(101)-oriented alpha-cristobalite SiO2 with a silanol number of 4.9 OH/nm2 (all single silanols), reaction Zn-O-H* + Zr(NMe2)4 → Zn-O-Zr(NMe2)3* + HNMe2 (next cycle's ligand exchange; following O-H* + ZnMe2 → O-ZnMe* + CH4 and then O-ZnMe* + H2O → O-Zn(OH)* + CH4; the grafted Zn is bonded to one O and one OH of the surface), 1.63 nm² cell
functional: r²SCAN+rVV10
top of the slab's occupied states referenced to vacuum before the step: -7.45 eV
vacuum-aligned lowest empty level of the slab before the surface reaction: -1.85 eV
out-of-plane dipole moment change per cell from the starting surface to the transition state (outward positive): 0.77 e Å

Si0.5Ge0.5(100) surface with OH on the Si atom and H on the Ge atom of every dimer, on alternating sides of the dimer row, etch step (*GeH)(*Si)2Si(OH) + HF(g) + HF(g) → (*Si)2SiF(OH) + *GeH2 + HF(g) (HF breaking the Si-Ge dimer bond, with a second HF as the proton's relay), at the Si that starts bonded to O at 1.66, Si at 2.35, Si at 2.36 and Ge at 2.47 Å, whose 2.47 Å bond breaks, 1.22 nm² cell
functional: r²SCAN+rVV10
remark: its k-points omit Γ, so the gap may be too wide; one random arrangement of the alloy
highest occupied orbital energy of the initial slab on the absolute vacuum scale: -4.72 eV
LUMO level of the slab before the etch step (E_vac = 0): -3.23 eV
E_HOMO of the reacted slab (E_vac = 0, any gas product removed): -4.77 eV
bottom of the slab's unoccupied states relative to vacuum at the end of the step, with any evolved gas removed: -3.21 eV